Computed values

| Crystal | System | Functional | Remark | Binding energy (positive if bound) relative to 2 separate atoms of interstitial H 8.3 Å into the Si0.75Ge0.25 (Fermi level at the CBM of Si0.75Ge0.25) [eV] |
|---|---|---|---|---|
| a Si vacancy with added 2 H near the interface of SiO2 on Si0.75Ge0.25(001) strained to Si | 3.5 Å into the Si0.75Ge0.25 from interface 1 | HSE06 | one site in one model; a nearby site is lower; a lower state of another sort isn't counted; not checked against measurements | 3.42 |